PBEsol ΔSCF on r2SCAN geometries predicts that Sc(Si) in 4H-SiC (4H polytype, charge -1, on the Si site with 4 C at 1.88 to 1.89 Å, atom: C with 3 Si at 1.82 to 1.83 Å and 1 Sc at 2.11 Å, 2.1 Å from the defect) (remark: such values missed their lab check) has a core-level C 1s binding-energy shift (relative to the same site in the perfect crystal) of -1.33 eV and a core-level C 1s binding-energy shift (relative to the mean over C's sites in the perfect crystal) of -1.36 eV.